Computed values

AlN, Pt replacing Al, charge -1, spin 1, about Cs symmetry, nucleus: Al with 4 N at 1.89 to 1.90 Å, 4.95 Å from the atom with the most spin by DD-PBE0 on HSE06 geometries (remark: the isotropic part lacks core polarization) => ²⁷Al isotropic hyperfine coupling constant 8.13 MHz, ²⁷Al anisotropic hyperfine constant b (A∥ = a + 2b) 0.88 MHz
ZrB2 in #191, Rh replacing Zr by r²SCAN => Bader charge on Rh -0.14 e, Rh magnetic moment 0 μ_B, V_rel -1.2 Å3, closest Rh-B contact 2.26 angstrom
interstitial Cl in the subsurface of Si-terminated NbSi2(10-12), Cl: 1.0 at./nm², strongest-binding site ≤ 2.15 Å deep by rev-vdW-DF2 (remark: a host atom moved far off its site; metastable, as a structure with a displaced host atom lies over 1 eV lower) => lowest of the three Cl normal-mode frequencies in a rigid host 189 cm⁻¹, middle of three vibrational eigenfrequencies with only the Cl atom free to move 246 cm⁻¹, Cl vibrational frequency (highest of three modes, frozen lattice) 394 cm⁻¹
(101)-oriented alpha-cristobalite SiO2 with 4.9 Q3 Si-OH surface sites per nm², band of the bend of OH bonded to Si (mixed with the Si-O stretch of OH bonded to Si; motion of the slab's own bonds; the lower in wavenumber of 2 such; one mode per cell) at the reacting site before the step Hf-O-H* + SiMe3(NMe2) → Hf-O-SiMe3* + HNMe2 (earlier: HfCl4 binds at O-H and loses Cl as HCl, then H2O replaces the grafted group's Cl with OH, releasing HCl (three times)), lateral cell size 1.6 nm² by GGA-PBEsol (remark: not checked against measurements) => surface-normal component of the infrared intensity per cell 2.6 km/mol
amorphous LaAlO3, reaction Al-O + H2O → Al-OH + H-O of one molecule with one Al-O bond, at one 1.76 Å bond picked for a low transition state and for a low product, with the attacked Al bonded to 4 O, and the leaving O to 2 Al and 1 La at angles of 95° and 121° to the bond by rev-vdW-DF2 on r2SCAN+rVV10 geometries (remark: the same calculation in r2SCAN+rVV10 missed its lab check on reaction energies; a learned potential made the glass; other bonds change too; the search is unsure in glasses with a metal; the attacked bond doesn't fully break; the energy may include a settling of the glass) => net reaction energy E_rxn (reference: molecule in vacuum and empty glass matrix, negative values favorable) -1.32 eV
zinc-blende CdS in F-43m, Te on S's site, with the pure elements as reservoirs by r2SCAN with HSE06 band edges (remark: not checked against measurements) => E_form (EF at midgap) 0.77 eV, stable charge state q at midgap EF 0.00 e
ZnO (P63mc) with As on 6.25% of the Zn sites (2.6×10²¹ cm⁻³), periodic array of neutral dopants, at the undoped r2SCAN lattice, site symmetry m, no spin-orbit coupling by LAK on r2SCAN geometries (remark: not checked against measurements) => impurity scattering potential for electrons (rms matrix element times cell volume) at q = 0.60 Å⁻¹ and 1.05 eV from the conduction band edge 150 eV Å³
rutile TiO2 in #136, vanadium replacing Ti, charge -1, spin 1, about D2h symmetry, nucleus: Ti with 6 O at 1.92 to 2.02 Å, 3.54 Å from the atom with the most spin, mean of 4 alike by PBEsol on HSE06 geometries (remark: not checked against measurements) => ⁴⁷Ti quadrupolar coupling constant -10.9 MHz
gallium zinc oxide (amorphous, 1 Ga per 1 Zn), O atom (neighbours Ga at 1.89 Å (which has 4 O), Ga at 1.90 Å (4 O), Ga at 1.99 Å (4 O), Zn at 2.48 Å (4 O); 2.62 Å from the defect) at an O vacancy (charge +2; the missing O was bonded to 1 Ga and 3 Zn; nearest metals Ga at 2.2 Å, Zn at 2.7 Å, Zn at 2.8 Å, Zn at 2.8 Å and Zn at 3.1 Å), broadened by 1 eV, energy scale aligned to the experimental peak of ZnO by r2SCAN with a full core hole (remark: such values missed their lab check; a learned potential made the glass; includes a lasting rearrangement of the glass) => E_onset (O K-edge, σ = 0.25 Mb) 533.24 eV, O K-edge absorption centroid position in the 528–548 eV window 538.28 eV, photon energy at the only peak of the oxygen K-edge X-ray absorption spectrum 534.8 eV
Mo at the Rh(111)/TiN(001) coincidence interface, areal solute density 1/1.00 nm⁻², commensurate 16:11 surface cells, θ = 4.3°, ε(TiN) = 2.4%, -0.8% by r²SCAN (remark: this method missed its lab check; an idealized interface, with no sites tried inside the TiN; the host has moments that may be an artifact) => effect of solute on work of separation, per solute atom, Rice-Wang (positive = cohesion-enhancing, negative = embrittling), Rh-side fracture surface carrying the solute -0.21 eV, change in ideal work of separation per area, solute remaining on the Rh surface -0.03 J/m²
Ru(0001), with a quarter layer of O in hcp hollows (2×2), I atom (bonded to Si, and to Ru of the surface; one of 3 alike) of intact adsorbed SiI4, coverage 0.99 per nm² by r2SCAN ΔSCF on r2SCAN+rVV10 geometries (remark: not checked against measurements; at best metastable, as a reacted form is lower) => BE(I 3d5/2) + Φ(adsorbate-free surface) − BE(I 3d5/2, I bonded to Si in SiI4 gas) -1.61 eV, I 3d5/2 BE shift, initial-state part (adsorbate-free surface WF added, reference: I bonded to Si in gas-phase SiI4) 0.90 eV, I 3d5/2 BE shift due to final-state effects, referenced to I bound to Si in SiI4 vapor (WF of the adsorbate-free surface added to the BE) -2.51 eV
Ni in #225, freestanding 0.46-nm-diameter nanowire oriented along the [110] direction, 4-atom repeat unit, axial transport at 300 K by GGA-PBEsol (remark: not checked against measurements) => ballistic conductance 5.22 G₀, G_ballistic/A 2.39 ×10¹⁵ S/m², ratio of ballistic conductance per cross-sectional area to that of the bulk 1.25, relative conductivity σ/σ_bulk (constant-τ approximation, same τ for both) 1.30, G↑/(G↑ + G↓) in the ballistic limit (↑ = majority spin) 29 %
reaction Ni(iPr-dad)2* → Ni(CH3CH(CH3)NCHCHNC(CH3)CH3)(iPr-dad)* + H* on Ni/Si-terminated NiSi(111) precovered with 3.9 I per nm², 1.54 nm² cell, iPr-dad: 1,4-diisopropyl-1,4-diazabutadiene by r2SCAN+rVV10//rev-vdW-DF2 (remark: the same calculation in rev-vdW-DF2 missed its lab check on clean surfaces' barriers) => forward barrier Ea,fwd, referenced to the adsorbed reactant 0.41 eV
gas-phase ligand-exchange reaction TiI4 + Ga(CH3)3 → Ti(CH3)I3 + Ga(CH3)2I by CCSD(T)//ωB97X-D3(BJ) (remark: not checked against measurements) => ΔH_rxn at 298 K 7.6 kJ mol⁻¹
anatase-type TiO2 containing 1 interstitial H and 1 Ti-site In for every 16 formula units, lowest-energy ordering sampled, stress-free Pm structure by r2SCAN+rVV10 (remark: not checked against measurements) => smallest lattice constant 3.780 angstrom, length of the intermediate cell axis 3.814 angstrom, longest lattice parameter 9.623 angstrom, formula-unit volume 34.68 Å3, maximum atomic displacement from ideal positions 0.44 angstrom
dissociation of adsorbed CH3CH(CH3)OH into adsorbed CH3CH(CH3)O and H on CH2CHCH2-precovered Ir(111) (2.9 CH2CHCH2 per nm²), simulation cell of 1.03 nm² in the surface plane by rev-vdW-DF2 (remark: this method missed its lab check on clean surfaces' barriers; any barrier to entering the layer is left out) => energy of the activated complex relative to the reactant in the gas phase -0.05 eV
fourth transition state in the aqueous cleavage of the Si-O bond of Si(OH)2-O in the ring Si(OH)2O(SiH2O)3 (a cluster model of SiO2) by HF, 3 further explicit waters, etchant at 1 mol/L, associative path; at this point: Si-O breaks by B3LYP-D4/C-PCM => r(Si–O_leaving) 2.160 angstrom, magnitude of the unstable-mode frequency 90 cm⁻¹
interstitial O atom near the interface of Al2SiO5 with GaN(0001), 1.3 Å into the GaN from interface 2, the N face, (000-1), of GaN against Al2SiO5, bonded to 4 Ga at charge +2, bonded to 3 Ga at charge -2 by HSE (remark: one site in one model; the defect moves or rebonds away from this site; its depth differs with its charge; this method missed its lab check) => isotropic hyperfine coupling constant A_iso of the 14N nucleus with the most spin density, charge state +2 40.1 MHz
a-In–Ga–Zn–O with cation ratio In:Ga:Zn = 1:4:1, O atom (neighbours Ga at 1.94 Å (which has 4 O), Ga at 1.95 Å (4 O), Ga at 2.06 Å (5 O), Zn at 2.31 Å (5 O)), non-defective cell, melt-quench realization 1, spectrum broadened by 1 eV, photon energies calibrated using the experimental ZnO peak by r2SCAN with half a core hole (remark: such values missed their lab check; a learned potential made the glass) => E_onset (O K-edge, σ = 0.25 Mb) 532.98 eV, O K-edge absorption centroid position in the 528–548 eV window 538.77 eV, photon energy at the only peak of the oxygen K-edge X-ray absorption spectrum 534.7 eV
m-ZrO2, defect pair of Al replacing Zr and C replacing O, charge +1, at a 3-fold site of O, C1 symmetry, local vibrational mode: the only one, an asymmetric O-C-Al stretch by r²SCAN (remark: its lab check passed, but had no case like this) => harmonic vibrational frequency 987 cm⁻¹, ω_harm (¹²C → ¹³C at the defect's C) 962 cm⁻¹, harmonic LVM frequency with one ¹⁶O located 1.43 Å from the defect C replaced by ¹⁸O 977 cm⁻¹
gas-phase protolysis MoH2(EtCp)2 + CH3OH → MoH(CH3O)(EtCp)2 + H2 by transition-state theory with Eckart tunneling on r2SCAN-D4//ωB97X-D3(BJ) (remark: the same calculation in ωB97M-V missed its lab check on rates) => log₁₀[k∞(100 °C)/(cm³ molec⁻¹ s⁻¹)] -42.3, log₁₀[k∞(200 °C)/(cm³ molec⁻¹ s⁻¹)] -36.5, log₁₀[k∞(300 °C)/(cm³ molec⁻¹ s⁻¹)] -32.7, log₁₀[k∞(400 °C)/(cm³ molec⁻¹ s⁻¹)] -29.9
the gas-phase protolysis IrH(CO)4 + HI → IrI(CO)4 + H2 by ωB97X-D3(BJ) => Ir-I bond length in the first product (bond formed by the reaction) 2.68 angstrom, Mayer's bond order for the new iridium-iodine bond in the first-listed product 0.69, Hirshfeld charge q(Ir) in the first product 0.02 e, newly formed H–H bond length in the second product 0.76 angstrom, second-product Mayer bond order for the new H-H bond 1.00
gas-phase dissociative electron attachment e⁻ + As(OEt)3 → As(OEt)2 + OEt⁻ by CCSD(T)//ωB97X-D3(BJ) (remark: not checked against measurements) => thermodynamic threshold energy at 0 K 1.78 eV
one Pt atom on free-standing single-layer trigonal-prismatic (1H) MoS2 with one top-face S vacancy, at 4% biaxial tensile strain, as adsorbed, incident from above by r2SCAN+rVV10 => Bader charge on the Pt atom -0.43 e, Hirshfeld magnetic moment of Pt 0.00 μ_B, total magnetization 0.0 μ_B, shortest Pt–Mo distance d_min 2.62 angstrom
acid hydrolysis of the Ge-Ge bond of GeH(GeH3)2-GeH3 with H3O⁺ in aqueous solution (germanium cluster model), 3 more waters included explicitly, 1 mol dm⁻³ etchant, proceeds dissociatively by LC-ωPBE-D3(BJ)/SMD//B3LYP-D4 (remark: this method missed its lab check; the change with temperature is unreliable; ωB97M-V's barriers for Ge and SiGe are far above those from measured etch rates) => log₁₀(k_TST/s⁻¹) per bond (80 °C, [etchant] = 1 M) -17.7, log₁₀(k_TST/s⁻¹) per bond (160 °C, [etchant] = 1 M) -13.7
the reaction TiCpCl3* + H* → TiCpCl2* + HCl* on Si-terminated TiSi(210) (axes b < c < a) by harmonic transition-state theory on r2SCAN+rVV10//rev-vdW-DF2 (remark: the same calculation in rev-vdW-DF2 missed its lab check on barriers; only an estimate, as no saddle converged) => log10 of the forward rate coefficient in s⁻¹ per surface site at 200 °C, for unit coverages of the reactants -3.7, log10 of the forward rate coefficient in s⁻¹ per surface site at 300 °C, for unit coverages of the reactants -0.5, log10 of the forward rate coefficient in s⁻¹ per surface site at 400 °C, for unit coverages of the reactants 1.7, log₁₀(k_−1/s⁻¹), reverse step, per site with θ = 1 for each reacting adsorbate, T = 300 °C 5.1
transfer of one hydrogen atom from AlH(CH3)2* to the surface, leaving Al(CH3)2*, on NiAl(110) (Al/Ni-terminated, 3.2 preadsorbed PF3/nm²), simulation cell of 0.94 nm² in the surface plane by rev-vdW-DF2 (remark: this method missed its lab check on clean surfaces' barriers) => forward barrier Ea,fwd, referenced to the adsorbed reactant 0.09 eV, reverse barrier height, Eb,rev, from products at infinite separation on the surface 0.20 eV, energy of the activated complex relative to the reactant in the gas phase -1.52 eV, ΔΔE_TS (covered − clean, each vs. gas phase) 0.20 eV
single Zr-for-Al substitution 4.1 Å under the mixed Al–Co termination of CoAl(110) by RPBE on rescaled rev-vdW-DF2 geometries (remark: the same calculation in rev-vdW-DF2 missed its lab check on pure metals) => Zr-for-Al substitution energy vs. solid zirconium and aluminum 0.87 eV
p(2×2) asymmetric-dimer reconstruction of clean Si(100), C atom (bonded to 3 H and N; one of 4 alike) of intact adsorbed Zr(NEtMe)4, coverage 0.42 × 10¹⁴ cm⁻² by r2SCAN on r2SCAN+rVV10 geometries (remark: partly dissociated, with a bond stretched by over 18%) => net Bader charge of the carbon atom in the ground state 0.36 e, net Bader charge of the core-ionized carbon atom, core-hole charge included -0.79 e, screening electrons gained by the adsorbate with the core hole (Bader count, which overstates charge transfer) 0.28, spread of the C 1s initial-state shifts across like atoms (highest minus lowest) 0.52 eV
Au in #225, Na diffusion via vacancies, Au-site substitutional–vacancy pair, vacancy also on the Au site by RPBE on r2SCAN geometries (remark: the same calculation in r2SCAN missed its lab check on differences between solutes) => activation energy of diffusion with equilibrium vacancies 0.70 eV, Ea for diffusion at constant cv 0.42 eV
bare tetragonal SrTiO3(001), TiO2-ended, ordered monolayer of the phosphonic acid C6H7O3P (R-PO(OH)2 → RPO3H* + H*, R = phenyl, H* on a surface anion) by BEEF-vdW on rev-vdW-DF2 geometries (remark: not checked against measurements; a small difference, which magnifies errors) => ΔE_rxn per additional molecule for a coverage change from 2.20 to 3.30 nm⁻² (exothermic if negative) -2.9 eV
theta-Al2O3, defect pair of Hf replacing Al and an Al vacancy, charge +1, spin 3/2, on the Al site with 4 O at a mean 1.77 Å and the Al site with 4 O at a mean 1.77 Å, about Cs symmetry, nucleus: Al with 6 O at 1.81 to 2.01 Å, 3.51 Å from the atom with the most spin by PBEsol on HSE06 geometries (remark: the ground state is unsure; the isotropic part lacks core polarization) => ²⁷Al isotropic hyperfine coupling constant -6.68 MHz, ²⁷Al anisotropic hyperfine constant b (A∥ = a + 2b) 0.38 MHz